Calculated properties

* Lu$_{3}$ScC$_{3}$ (Cc, #9): hybrid DFT (HSE06) calculated VBM–CBM gap 1.20 eV
* Mo$_{9}$NiSi$_{6}$ (C2, #5), neutral Ni on the Mo site (Ni$_{Mo}$) (6-fold site), 32 atoms/cell: r2SCAN+rVV10 density of electronic states g(E) within roughly 0.4 eV on either side of the Fermi level 0.544 states/eV per atom
* (11-20) BaCdOS surface (P6$_{3}$mc, #186), 6.3 Å thin film: hybrid DFT (HSE06) electron affinity χ 2.18 eV
* Hf$_{2}$CN (Pmm2, #25), O at the N position (O$_{N}$) (site 3 of 4), substituted fraction x = 1/8: DFT-LDA (remark: doubtful: it includes the strain energy of another functional's geometry) ΔE$_{sub}$ -1.23 eV
* CoAuSn$_{4}$ (R-3m, #166): SevenNet-0 (machine-learned potential) C$_{44}$ 18.68 GPa, Poisson's ratio from the Hill-averaged bulk and shear moduli 0.408, longitudinal sound velocity v$_{l}$ (polycrystalline) 3.206 km s⁻¹, transverse sound velocity v$_{t}$ of the polycrystalline aggregate 1.263 km s⁻¹, Θ$_{D}$ (elastic) 150.1 K
* (100) In$_{2}$GaTe$_{3}$ surface (I4/mmm, #139), 4.3 Å thin film: DFT-LDA work function φ 4.94 eV
* cubic zinc selenide, Si at the Se position (Si$_{Se}$), substituted fraction x = 1/16: DFT (PBEsol) (remark: doubtful) ΔE$_{sub}$ 4.00 eV
* V3Co13 (Amm2), neutral Co-on-V antisite (next to 10 Co and 2 V), 32-atom cell, V-rich: BEEF-vdW (remark: doubtful: it includes the strain energy of another functional's geometry) defect formation enthalpy ΔH$_{f}$ -0.17 eV